calcium aluminum silicide CaAl2Si2 (#194) by r2SCAN (remark: doubtful: it includes the strain energy of another functional's geometry) => heat of formation -0.31 eV per atom
Ir2CuTa (Fm-3m) by HSE06 => heat of formation -0.55 eV per atom
AlB3Sb3As (#8) by PBEsol => heat of formation 0.31 eV per atom
AuSbSe2 (#166) by LDA (remark: doubtful: it includes the strain energy of another functional's geometry) => heat of formation -0.07 eV per atom
HgHfF6 (R-3) by r2SCAN (remark: doubtful: it relaxed to a cell whose proportions differ from the given one's by over 8%) => heat of formation -3.11 eV per atom
Zr-Au-In compound ZrAuIn (#216) by PBEsol => heat of formation -0.53 eV per atom
Hf-Zr-Zn-Al compound Hf2ZrZn3Al6 (#12) by WC => heat of formation -0.43 eV per atom
Ti-Nb-Ru compound Ti2Nb2Ru (#166) by PET-OMat-S (machine-learned potential) => heat of formation -0.19 eV per atom
Ba3Ca2Bi2O2 (P-4m2) by HSE06 => heat of formation -1.71 eV per atom
BeZnGe2N4 (#82) by PBEsol => heat of formation -0.52 eV per atom
HfNi4Au (F-43m) by PBEsol => heat of formation -0.47 eV per atom
SrAg2AlGe (Imm2) by optB88-vdW (remark: doubtful: it includes the strain energy of another functional's geometry) => heat of formation -0.32 eV per atom
Li2CdSiSeTe3 (Cm) by PBEsol => heat of formation -0.55 eV per atom
Ir4Bi3SbP4 (P1) by PBEsol => heat of formation -0.45 eV per atom
gold vanadium telluride Au3VTe4 (#215) by PBEsol (remark: doubtful: two programs disagree under PBEsol) => heat of formation -0.08 eV per atom
Ni2Ga2Si (P-3m1) by RPA@r2SCAN => heat of formation -0.37 eV per atom
Sn3Si6C (#8) by PET-MAD-S 1.6 (machine-learned potential) => heat of formation 0.28 eV per atom
Mg3NbSbO8 (#160) by RPA@r2SCAN => heat of formation -2.51 eV per atom
Lu2S2Te (#71) by optB88-vdW (remark: doubtful: it includes the strain energy of another functional's geometry) => heat of formation -1.94 eV per atom
Ba2NaO3 (Immm) by PBEsol => heat of formation -1.96 eV per atom
NiPtCuAl (Pmmm) by r2SCAN => heat of formation -0.58 eV per atom
Y6NbSe12 (R-3) by rMS-RPBEl (remark: doubtful: it includes the strain energy of another functional's geometry) => heat of formation -1.51 eV per atom
magnesium niobium iodide MgNbI4 (#166) by HSE06+D3(BJ) => heat of formation -0.98 eV per atom
Ga2GeTe (#122) by BEEF-vdW => heat of formation -0.21 eV per atom